According to DFT-PBEsol, HgPbS2 (space group P3m1, #156) (same cell size and shape as CdHgS2) (remark: without LO-TO splitting) has a top zone-centre optical mode of 325 cm-1.

At the DFT-r2SCAN level, Cd3HgSeTe3 (space group P3m1, #156) shows a D_calc of 6.159 g/cc, a mean nearest-neighbour (NN) spacing of 2.770 angstrom, a cell parameter a of 4.566 angstrom, a unit-cell edge length c of 14.93 angstrom and a mean distance between the mercury site and the 4 closest atoms of 2.828 angstrom.

At the LAK level, CsTlInNbTe4 (space group I222) (remark: doubtful: it includes the strain energy of another functional's geometry) shows a formation energy per atom of -0.6 eV/atom.

At the DFT-HSE06 level, Ca2RuIrGaSi (space group Pmm2) shows a calculated band gap of 0.0 eV.

According to RPA@PBEsol, CoTiGe (space group P6_3/mmc, #194) (remark: doubtful: it includes the strain energy of another functional's geometry) has a formation energy per atom of -0.5 eV/atom.

At the DFT-HSE06 level, InAlRaTe4 (space group I222, #23) shows a calculated smallest valence-to-conduction band gap at the same k-point of 2.240 eV.

At the DFT-r2SCAN level, α-PbO2 (space group Pbcn) (+1% uniaxial strain along [100]) shows an elastic strain energy of 0.405 meV per atom and an axial stress under uniaxial loading (tensile positive) of 0.971 GPa.

At the DFT-PBEsol level, Au5Sr (space group F-43m, #216) shows a shear modulus (VRH average) of 33.47 GPa, an aggregate Young's modulus Y (VRH) of 91.53 GPa, an elastic stiffness coefficient c11 of 149.5 GPa, an elastic stiffness coefficient c12 of 97.72 GPa, an elastic stiffness coefficient c44 of 39.73 GPa and a Hill-averaged Poisson ratio of 0.367.

According to DFT-PBEsol, YCd2PO6 (space group R-3, #148) has a lowest optical-branch frequency at the BZ center (negative for an imaginary mode) of 63.45 cm-1, an average high-frequency dielectric constant of 4.770, a n_avg (long-wavelength limit, mean over directions) of 2.184 and a Δn (ne − no) of -0.062.

At the PBEsol+DMFT level, TiPtSi (space group F-43m) (+1% biaxial strain in the (110) plane) shows a largest screened d-shell local moment in the paramagnetic phase of 0.000 Bohr magnetons and a maximum instantaneous local moment of a d shell of 1.575 Bohr magnetons.

At the MACE-MPA-0 (machine-learned potential) level, ScLa3S (space group Pm-3m, #221) shows a maximum phonon frequency at Γ (simulation cell) of 296.4 cm-1.

According to DFT-r2SCAN, In4N2PSb (space group P3m1, #156) ((0001) biaxial strain, ε = -1%) has a mean in-plane stress σ∥ (positive = tensile) of -1.065 GPa.